BiSb (space group R3m, #160), neutral Sb-on-Bi antisite defect, bismuth-rich, 32 atoms/cell; GGA-PBE (remark: doubtful: it includes the strain energy of another functional's geometry); formation energy -0.08 eV
B1 BaSe, neutral Se vacancy, barium-rich, 32 atoms/cell; GGA-PBEsol; formation energy 0.12 eV
LaOs$_4$As$_{12}$ (space group Im$\bar{3}$, #204), neutral Os-on-As antisite defect, relative to the pure elements, supercell of 34 atoms; MACE-MPA-0 (machine-learned potential); formation energy 2.85 eV
HfZrCN (space group P4/mmm, #123), neutral Zr vacancy, relative to the pure elements, supercell of 32 atoms; GGA-PBE (remark: doubtful: it includes the strain energy of another functional's geometry); formation energy 6.18 eV
TiMo$_2$Si$_6$ (space group C222, #21), neutral interstitial B, relative to the pure elements, supercell of 36 atoms; PET-OMAD-S (machine-learned potential); formation energy 1.52 eV
AlIn3P2As2 (space group Pm), neutral Al-on-In antisite (site 3 of 3), 32-atom cell, from the pure elements; PBE+D3 (remark: doubtful: it includes the strain energy of another functional's geometry); formation energy -0.64 eV
spinel CdIn$_2$O$_4$, neutral interstitial H, relative to the pure elements, supercell of 28 atoms; MACE-MPA-0 (machine-learned potential); formation energy 0.27 eV
In$_2$Ga$_4$AsSb$_5$ (space group Pm, #6), neutral Sb vacancy (site 2 of 5), relative to the pure elements, supercell of 24 atoms; PBE+D3(BJ) (remark: doubtful: it includes the strain energy of another functional's geometry); formation energy 2.57 eV
ordered Sn$_{0.25}$Ge$_{0.75}$ (space group Pmn2$_1$, #31), neutral Ge vacancy (site 5 of 6), tin-rich, 32 atoms/cell; PBEsol+D3 (remark: doubtful: it includes the strain energy of another functional's geometry); formation energy 1.69 eV
hexagonal perovskite RbNiCl$_3$, neutral Cl vacancy, relative to the pure elements, supercell of 30 atoms; PET-OMat-S (machine-learned potential); formation energy 1.96 eV
rhombohedral B$_4$C, neutral B vacancy (next to 6 B), carbon-rich, 60 atoms/cell; r²SCAN; formation energy 5.41 eV
orthorhombic KNbO$_3$, neutral O vacancy (5-fold site), relative to the pure elements, supercell of 30 atoms; GGA-PBEsol (remark: doubtful: it relaxed to a cell whose proportions differ from the given one's by over 8%); formation energy 5.44 eV